{"compound": "iron dinitride", "space_group": "Pnnm", "system": "Ni_Fe defect, 1 in 8", "method": "vdW-DF2", "electronic density of states near the Fermi level (within about 0.4 eV) [states/eV per atom]": 0.911}
{"compound": "CaZn2Al2", "space_group": "I4/mmm", "system": "V_Ca^0 defect, 25-atom cell", "method": "DFT-r2SCAN", "electronic density of states near the Fermi level (within about 0.4 eV) [states/eV per atom]": 0.366}
{"compound": "Nb5Mo", "space_group": "C2/m", "method": "WC", "electronic density of states near the Fermi level (within about 0.4 eV) [states/eV per atom]": 1.182}
{"compound": "1T-SiTe2", "space_group": "P-3m1", "system": "Nb substituting for Si, 1 in 18", "method": "optB88-vdW", "remark": "doubtful", "electronic density of states near the Fermi level (within about 0.4 eV) [states/eV per atom]": 0.472}
{"compound": "LaScAl2", "space_group": "Fm-3m", "method": "DFT-HSE06", "electronic density of states near the Fermi level (within about 0.4 eV) [states/eV per atom]": 0.340}
{"compound": "Fe13Ge3", "space_group": "Pm-3m", "system": "Al_Fe defect (site 2 of 4), 1 in 26", "method": "r²SCAN+rVV10", "electronic density of states near the Fermi level (within about 0.4 eV) [states/eV per atom]": 0.716, "DOS spin polarization near EF [%]": -48.71, "net spin magnetisation per cell [Bohr magnetons]": 61.37, "largest single-site spin moment (m_max) [Bohr magnetons]": 2.849}
{"compound": "beta-tungsten diphosphide", "system": "Cd_W defect, 1 in 12", "method": "DFT-r2SCAN", "electronic density of states near the Fermi level (within about 0.4 eV) [states/eV per atom]": 0.212}
{"compound": "Zr3Te", "space_group": "P4/mmm", "method": "r²SCAN+SOC", "electronic density of states near the Fermi level (within about 0.4 eV) [states/eV per atom]": 0.833}
{"compound": "Sc8TiC6", "space_group": "P1", "system": "middle pair", "method": "DFT-HSE06", "electronic density of states near the Fermi level (within about 0.4 eV) [states/eV per atom]": 0.518}
{"compound": "Y2CoNiB2N2", "space_group": "P-4m2", "system": "V_Y^0 defect, 32-atom cell", "method": "DFT-PBEsol", "electronic density of states near the Fermi level (within about 0.4 eV) [states/eV per atom]": 0.234}
{"compound": "SrAu4Sb", "space_group": "F-43m", "system": "B_i^0 defect, 24-atom cell", "method": "DFT-HSE06", "electronic density of states near the Fermi level (within about 0.4 eV) [states/eV per atom]": 0.238}
{"compound": "V3Al", "space_group": "Pm-3n", "system": "Re_Al defect, 1 in 8", "method": "SOGGA", "electronic density of states near the Fermi level (within about 0.4 eV) [states/eV per atom]": 1.344}
{"compound": "Nb2MoSi2", "space_group": "P4/mbm", "system": "Ta_Mo defect, 1 in 6", "method": "DFT-PBEsol", "electronic density of states near the Fermi level (within about 0.4 eV) [states/eV per atom]": 0.618}
{"compound": "Y4RuNi3", "space_group": "P4/mmm", "system": "neutral Y vacancy (next to 4 Ni and 4 Ru), 32-atom cell", "method": "HISS", "electronic density of states near the Fermi level (within about 0.4 eV) [states/eV per atom]": 0.476}
{"compound": "TaW3Mo4", "space_group": "Pmmm", "system": "V substituting for W (site 2 of 2), 1 in 12", "method": "DFT-HSE06", "electronic density of states near the Fermi level (within about 0.4 eV) [states/eV per atom]": 0.371}
{"compound": "CuInCr4Se8", "space_group": "I-4m2", "system": "Bi substituting for Se (next to 3 Cr and 1 Cu), 1 in 16", "method": "DFT-r2SCAN", "electronic density of states near the Fermi level (within about 0.4 eV) [states/eV per atom]": 0.154, "DOS spin polarization near EF [%]": 52.52, "net spin magnetisation per cell [Bohr magnetons]": 22.95, "largest single-site spin moment (m_max) [Bohr magnetons]": 3.145}
{"compound": "Sr2MgZn4Si3", "space_group": "P-4m2", "method": "DFT-r2SCAN", "electronic density of states near the Fermi level (within about 0.4 eV) [states/eV per atom]": 0.232}
{"compound": "AuCu2Zn", "space_group": "F222", "method": "OFR2", "electronic density of states near the Fermi level (within about 0.4 eV) [states/eV per atom]": 0.294}
{"compound": "TiNb2Mo4Al", "space_group": "R-3m", "system": "Cr_Mo defect (14-fold site), 1 in 16", "method": "DFT-HSE06", "electronic density of states near the Fermi level (within about 0.4 eV) [states/eV per atom]": 0.725, "DOS spin polarization near EF [%]": 0.71, "net spin magnetisation per cell [Bohr magnetons]": 2.039, "largest single-site spin moment (m_max) [Bohr magnetons]": 3.189}
{"compound": "TiMo5PtAl", "space_group": "Pmm2", "method": "r²SCAN+D3(BJ)-ATM", "remark": "doubtful: the average over energy may be far from the value at the Fermi level itself, and can even change the other way", "electronic density of states near the Fermi level (within about 0.4 eV) [states/eV per atom]": 0.905}
{"compound": "WMoSiGe3", "space_group": "Cm", "system": "V_W^0 defect, 36-atom cell", "method": "DFT-PBEsol", "electronic density of states near the Fermi level (within about 0.4 eV) [states/eV per atom]": 0.202}
{"compound": "Fe6Co2PdPtNi2", "space_group": "Cm", "method": "GAM", "electronic density of states near the Fermi level (within about 0.4 eV) [states/eV per atom]": 0.886, "DOS spin polarization near EF [%]": -70.36, "largest single-site spin moment (m_max) [Bohr magnetons]": 2.951}
{"compound": "Sr3Pd6Sn3AsP2", "space_group": "Fmm2", "method": "DFT-PBEsol", "electronic density of states near the Fermi level (within about 0.4 eV) [states/eV per atom]": 0.448, "mixing enthalpy with respect to I4mm SrPd2SnP and I4mm SrPd2SnAs [meV per atom]": -5.082}
{"compound": "Y5C", "space_group": "R-3m", "system": "V_Y^0 defect (site 3 of 3), 24-atom cell", "method": "DFT-r2SCAN", "electronic density of states near the Fermi level (within about 0.4 eV) [states/eV per atom]": 1.215}
{"compound": "A15 Nb3Pt", "space_group": "Pm-3n", "system": "Pb substituting for Nb, 16.7% Pb", "method": "OFR2", "electronic density of states near the Fermi level (within about 0.4 eV) [states/eV per atom]": 0.865}
{"compound": "Ba4PdAu", "space_group": "C2/c", "method": "r²SCAN+rVV10", "electronic density of states near the Fermi level (within about 0.4 eV) [states/eV per atom]": 0.780}
{"compound": "Fe2Co3", "space_group": "I4/mmm", "system": "neutral Co-on-Fe antisite, 25-atom cell", "method": "DFT-PBEsol", "electronic density of states near the Fermi level (within about 0.4 eV) [states/eV per atom]": 0.906, "DOS spin polarization near EF [%]": -61.51, "net spin magnetisation per cell [Bohr magnetons]": 51.12, "largest single-site spin moment (m_max) [Bohr magnetons]": 2.698}
{"compound": "1T-niobium ditelluride", "system": "Pb_Nb defect, 25% Pb", "method": "HSE06+D3(BJ)", "electronic density of states near the Fermi level (within about 0.4 eV) [states/eV per atom]": 0.349}
{"compound": "SnGe13C2", "space_group": "Cm", "system": "Al_Ge defect (site 1 of 13), 1 in 39", "method": "DFT-HSE06", "electronic density of states near the Fermi level (within about 0.4 eV) [states/eV per atom]": 0.081}
{"compound": "Fe2Co", "space_group": "P-6m2", "method": "DFT-PBEsol", "electronic density of states near the Fermi level (within about 0.4 eV) [states/eV per atom]": 1.589}
{"compound": "BaZn2AlSn", "space_group": "I4mm", "method": "DFT-HSE06", "electronic density of states near the Fermi level (within about 0.4 eV) [states/eV per atom]": 0.283}
{"compound": "LaIrCoSi2", "space_group": "I-4m2", "system": "V_Si^0 defect, 25-atom cell", "method": "DFT-r2SCAN", "electronic density of states near the Fermi level (within about 0.4 eV) [states/eV per atom]": 0.522}